{"compound": "K2Ce(PO4)2", "space_group": "P21/c", "method": "r2SCAN meta-GGA", "average Bader volume of K [Å3]": 18.3, "average Bader volume of Ce [Å3]": 15.2, "average Bader volume of P [Å3]": 2.8, "average Bader volume of O [Å3]": 15.0}